First-principles data

We ran r2SCAN on HSE06 geometries on Mg at the Hf position next to Ta at the Hf position in HfO₂ [Pca2₁] (charge -2, spin 1/2, about C1 symmetry, nucleus: Ta with 7 O at 1.94 to 2.40 Å, part of the defect and with the most spin) (remark: transition-metal guests' couplings missed their lab check; the electron may be partly the host's own; the orbital term is left out, and may be large; the isotropic part lacks core polarization; in a test radical the isotropic part was over 25% off the all-electron value) and found that its A_dip(¹⁸¹Ta) (A∥ = A_iso + 2A_dip) is -59.0 MHz.
When Ta at the Hf position next to a H interstitial defect in ordered Hf₀.₅Zr₀.₅O₂ [Pc] (polar orthorhombic phase, Hf and Zr in alternate (001) planes, charge -1, spin 1/2, about C1 symmetry, nucleus: Ta with 1 H at 1.82 Å and 7 O at 2.01 to 2.75 Å, part of the defect and with the most spin) is calculated with PBEsol on HSE06 geometries (remark: transition-metal guests' couplings missed their lab check; the orbital term is left out, and may be large; the isotropic part lacks core polarization), the A_dip(¹⁸¹Ta) (A∥ = A_iso + 2A_dip) is 50.6 MHz.